Formula	Case	Theory	Shortest bond length from Sn to the ligand's sulfuryl O [Å]	Longest bond length from Sn to the ligand's sulfuryl O [Å]	Sn–O(hydroxide) bond distance [angstrom]	Minimum Sn–O(H2O) bond distance [angstrom]	Longest Sn–OH2 bond length [angstrom]
neutral complex [Sn(HSO4)(SO4)(OH)(H2O)3] in water	octahedral, singlet, ligand bound by 2 sulfuryl O, protonated at sulfuryl O; ligand, in any protonation state: sulfate	B3LYP-D4/C-PCM with no outer waters	2.051	2.098	1.972	2.137	2.166